First-principles data

We ran RPBE on O at the Σ13(510)[001] symmetric tilt GB in bcc Mo (1.32 solute atoms/nm²) (remark: the same calculation in r2SCAN missed its lab check) and found that its lowest segregation energy E_seg,min with respect to the most stable solute site in bulk Mo (negative if bound) is -2.42 eV.

We ran PBE0-D3(BJ) on the gas-phase reaction SbF2 → SbF + F and found that its interatomic distance from antimony to the fluorine atom of the leaving ligand in the reactant is 1.904 Å, its overall Wiberg-Mayer bond order between the leaving ligand and the rest of the complex is 0.69, its relaxed force constant of the breaking bond is 382 N/m, its Bader charge of the leaving ligand in the reactant is -0.71 e and its electronic dissociation energy to frozen fragments is 438 kJ mol⁻¹.

When interstitial Mo in GaAl7N8 [Cm] (an ordered alloy, with the pure elements as reservoirs) is calculated with r²SCAN with HSE06 band edges (remark: a lower state may be missing; an unsure finite-size correction; not checked against measurements), the ΔHf (EF = E_VBM + Eg/2) is 8.72 eV and the favoured charge state with the Fermi energy at the middle of the band gap is 2 e.

When O on N's site in a stack of monoclinic HfO2(010) between TiN(001) electrodes with 3.7 more O per nm² (at interface 1, in the electrode monolayer next to the oxide, with 5 Ti–defect bonds, 9.4×10¹³ cm⁻²) is calculated with PBEsol (remark: one site in one model; not checked against measurements), the formation energy at the metal gate Fermi level, chemical potentials from O2 and N2 molecules is -2.32 eV.

We ran transition-state theory on HSE06-D3(BJ)//r²SCAN+rVV10 on the reaction O-H* + HfCpCl3 → O-Hf(C5H5)Cl2* + HCl (HfCpCl3 = trichloro(cyclopentadienyl)hafnium) at a full inhibitor layer of (dimethylamino)trimethylsilane (bound by SiMe3(NMe2) + H* → SiC3H9* + C2H7N; 2.5 per nm²) on a-HfO2 with an OH site density of 6.7 sites/nm² (supercell area 1.19 nm², p_gas = 10 Pa) (remark: not checked against measurements; from a constrained structure, not a true saddle; one patch of a glass that a learned potential made; with estimated vibrations) and found that its log10(k/s⁻¹) from the adsorbed state at 250 °C is -3.8.

When the reaction NH3* + O* → NH2* + OH* on Si-terminated IrSi(011) (axes b < a < c) is calculated with rev-vdW-DF2 (remark: this method missed its lab check; a lower minimum lies just before the saddle; the saddle is mainly another motion than the bond's breaking; the top lies below the separated reactants or products), the barrier height from the separately adsorbed reactants is -0.37 eV.

We ran scalar-relativistic r²SCAN on an isolated pair of neutral Zr and Tl atoms (lowest electronic state found) and found that its E(HOMO) at a distance of 2.4 Å is -3.68 eV and its E(HOMO) at a distance of 2.6 Å is -3.63 eV.

We ran r²SCAN on a Ga atom (with a share of the trapped electrons; neighbours O at 1.87, 1.88 and 1.92 Å; nearest metal Ga at 2.40 Å; 4.55 Å from the defect) at an O vacancy holding one H (charge -1; as H on metal; the missing O was bonded to 1 In and 2 Ga; nearest metals Ga at 1.6 Å, In at 2.1 Å, Ga at 2.5 Å, Zn at 3.4 Å and In at 3.5 Å) in amorphous InGaZnO4 of low density (5.53 g/cm³) (remark: not checked against measurements; a learned potential made the glass; metals trap two of the electrons, and in HSE06 such forms are almost never as stable as charge +1; includes a lasting rearrangement of the glass; without the cell's charged background, about 0.2 eV higher per unit of positive charge; with the core hole its sign may differ) and found that its initial-state Ga 1s binding energy relative to the average for gallium in the defect-free film is 0.09 eV and its defect-induced initial-state shift in the Ga 1s binding energy of the same atom is -0.13 eV.

When the initial uptake of HfCl4 after the inhibitor hexafluoroacetylacetone (enol) (100 Pa; a full layer wherever it stays) on clean Cu(111) compared with amorphous SiO2 with an OH density of 4.1 nm⁻² (under 10 Pa of precursor) is calculated with transition-state theory on r²SCAN+rVV10 (no better than guessing on published processes) (remark: this method missed its lab check on sticking probabilities; first steps on ideal surfaces, not a film's selectivity; one patch of a glass that a learned potential made; the slab has a lower form; this approach missed its lab check on selectivity; uptake on Cu(111) is rough), the log10[uptake rate on Cu(111) / uptake rate on SiO2] at 150 °C is -6.6, the log10[uptake rate on Cu(111) / uptake rate on SiO2] at 250 °C is -5.8 and the log10[uptake rate on Cu(111) / uptake rate on SiO2] at 350 °C is -5.8.

When the reaction Hf(OtBu)4 → C16H35HfO4* + H* (by C-H scission; Hf(OtBu)4 = tetrakis(tert-butoxo)hafnium) on bare W(110) (1.48 nm² cell, gas at 10 Pa) is calculated with transition-state theory on optB88-vdW//r²SCAN+rVV10 (remark: r2SCAN+rVV10 missed its lab check on sticking probabilities), the log10 of the site-normalised net rate (s⁻¹) at 150 °C, parallel reactions not considered is 4.1, the log10 of the site-normalised net rate (s⁻¹) at 250 °C, parallel reactions not considered is 4.0, the log10 of the site-normalised net rate (s⁻¹) at 350 °C, parallel reactions not considered is 4.0 and the log10 of the site-normalised net rate (s⁻¹) at 450 °C, parallel reactions not considered is 4.0.

When the reaction Si3H8 → SiH2(SiH3)* + SiH3* (opening one of the surface's Si-O bonds) on dried non-crystalline SiO2 featuring exposed, strained Si sites and free OH groups at an areal density of 1.4 nm⁻² (supercell area of 1.45 nm²) is calculated with rev-vdW-DF2//r²SCAN+rVV10 (remark: not checked against measurements; one patch of a glass that a learned potential made; the slab has a lower form), the reaction energy to the adsorbed products, relative to the separated reactants is -1.23 eV.

We ran ωB97M-V//ωB97X-D3(BJ) on the gas-phase dissociative electron attachment e⁻ + SiMeI3 → SiI3 + CH3⁻ (remark: not checked against measurements) and found that its 0 K thermochemical threshold energy is 3.65 eV.